Computed values

reaction MoCp2Cl2* → MoCpCl2* + (Cp)* on Mo(110) precovered with 6.8 Cl per nm², surface cell area 1.75 nm² by RPBE//rev-vdW-DF2 (remark: an adsorbed state may be short-lived; the path may rise further; only an estimate, as no saddle converged; the reactant is unbound in this method, so this means little) → activation energy from the adsorbed reactant 1.77 eV
reaction Ti(CH3)(NH2)Cp2* → Ti(NH2)Cp2* + CH3* on N/Ti-terminated TiN(100) by harmonic transition-state theory on r²SCAN+rVV10//rev-vdW-DF2 (remark: the same calculation in rev-vdW-DF2 missed its lab check on barriers; only an estimate, as no saddle converged) → log10 of the forward rate constant in s⁻¹ at 200 °C 9.9, log10 of the forward rate constant in s⁻¹ at 300 °C 10.5, log10 of the forward rate constant in s⁻¹ at 400 °C 10.8, log10 of the reverse rate constant in s⁻¹ at 300 °C, per site at unit coverages 2.1